First-principles data

| compound | symmetry | system | method | remark | result |
|---|---|---|---|---|---|
| La6Cu3Ni | Amm2 | +1% uniaxial strain along [010], other dimensions held | vdW-DF3-opt2 | doubtful | density of states within about 0.2 eV of the Fermi level 1.105 states/eV per atom |
| Hf3S2SeTe3 | R3, No. 146 | biaxial ε_∥ = -2%, (0001) plane | mBEEF | - | density of states within about 0.2 eV of the Fermi level 0.185 states/eV per atom |
| Ba2Nb2Se2OF2 | I4/mmm, No. 139 | - | PBEsol | doubtful | density of states within about 0.2 eV of the Fermi level 0.472 states/eV per atom |
| CaAuZn2Si | I4mm, No. 107 | -3.6% [100] uniaxial strain, lateral dimensions fixed | r2SCAN+SOC | - | density of states within about 0.2 eV of the Fermi level 0.302 states/eV per atom; energy relative to the unstrained cell 11.59 meV/atom; uniaxial stress, positive in tension -5.524 GPa |
| SrAgP | P-6m2, No. 187 | with the lattice vectors of SrPdP | PBEsol | - | density of states within about 0.2 eV of the Fermi level 0.351 states/eV per atom; mean Fermi velocity 4.104 10⁵ m/s; Drude plasma energy (mean over directions) 3.063 eV; Drude plasma energy (in the basal plane) 3.420 eV; Drude plasma energy (along c) 2.180 eV; resistivity times mean free path, ρλ (mean over directions) 27.33 10⁻¹⁶ Ω m² |
| PdSn | P63/mmc, No. 194 | - | SG4 | - | density of states within about 0.2 eV of the Fermi level 0.460 states/eV per atom; mean Fermi velocity 8.197 10⁵ m/s |
| ordered Sn0.25Si0.75 | Pmma, No. 51 | under uniaxial strain of -1% in the [001] direction | PBEsol | - | density of states within about 0.2 eV of the Fermi level 0.148 states/eV per atom; energy relative to the unstrained cell 0.584 meV/atom; uniaxial stress, positive in tension -0.731 GPa |
| HfSe2 (hafnium(IV) selenide) | R-3m, No. 166 | with the lattice vectors of TiSe2 | LDA | - | density of states within about 0.2 eV of the Fermi level 0.184 states/eV per atom; mean Fermi velocity 5.073 10⁵ m/s |
| HgSnSe | Cmme, No. 67 | biaxial ε_∥ = +1%, (001) plane | HSE06 | - | density of states within about 0.2 eV of the Fermi level 0.087 states/eV per atom |
| Zr3AlC | Pm-3m, No. 221 | with the lattice vectors of Ti3AlC | LDA | - | density of states within about 0.2 eV of the Fermi level 0.315 states/eV per atom |
| PdPtSb | F-43m, No. 216 | - | r2SCAN | - | density of states within about 0.2 eV of the Fermi level 0.562 states/eV per atom; mean Fermi velocity 7.625 10⁵ m/s; Drude plasma energy (mean over directions) 6.646 eV; resistivity times mean free path, ρλ (mean over directions) 8.625 10⁻¹⁶ Ω m² |
| WC-type zirconium monotelluride | - | - | r2SCAN+SOC | - | density of states within about 0.2 eV of the Fermi level 0.151 states/eV per atom; mean Fermi velocity 2.936 10⁵ m/s |
| W3VSi4 | Pmmm, No. 47 | - | MN15-L | - | density of states within about 0.2 eV of the Fermi level 0.573 states/eV per atom |
| TiAu4 | I4/m, No. 87 | - | r2SCAN | - | density of states within about 0.2 eV of the Fermi level 0.651 states/eV per atom |
| ZrIr2Pd | P4/mmm, No. 123 | - | PBEsol | - | density of states within about 0.2 eV of the Fermi level 0.645 states/eV per atom; mean Fermi velocity 4.919 10⁵ m/s; shear modulus (Hill average) 141.0 GPa; Young's modulus (Hill average) 358.6 GPa; elastic constant C11 409.5 GPa; elastic constant C12 175.7 GPa |
| Ta2MoZn | P4/mmm, No. 123 | - | LDA | - | density of states within about 0.2 eV of the Fermi level 0.408 states/eV per atom |